First-principles data

compound  space group  case  method  strain energy per atom [meV per atom]  average of the two in-plane principal stresses (tension taken as positive) [GPa]
wurtzite GaN  P63mc  +3% biaxial strain in the (0001) plane, other dimensions held  GFN1-xTB (tight binding)  16.16  6.143